Computed values

At the MN15 level, orthorhombic SnSO [Imma] (remark: doubtful: it includes the strain energy of another functional's geometry) shows an enthalpy of mixing ΔH_mix from the Fd-3m end members SnS₂ and SnO₂ of 13.37 meV per atom.